{"compound": "O diffusing along the Σ11 (113)[1-10] STGB of fcc Ag", "method": "RPBE", "remark": "the same calculation in r2SCAN missed its lab check", "segregation energy referenced to the solute's lowest-energy site in bulk Ag (negative values favor segregation) [eV]": -0.40}